Calculated properties

ωB97X-D3(BJ) gives gaseous RuF4⁻ (quartet, anion of: ruthenium tetrafluoride) a zero-point energy of 0.209 eV, a lowest harmonic wavenumber of 98 cm-1 and a highest harmonic wavenumber of 614 cm-1.
ωB97X-D3(BJ) gives gaseous WO2Cl⁺ (singlet, cation of: chlorodioxotungsten) a zero-point energy of 0.219 eV.
ωB97X-D3(BJ) gives gaseous 1,4-C6H4(NH2)2 (name: 1,4-diaminobenzene) a zero-point energy of 3.670 eV.
ωB97X-D3(BJ) predicts that gaseous Ni(CO)3⁻ (doublet, anion of: tricarbonylnickel) has a zero-point energy of 0.632 eV, a lowest harmonic wavenumber of 64 cm-1 and a highest harmonic wavenumber of 2044 cm-1.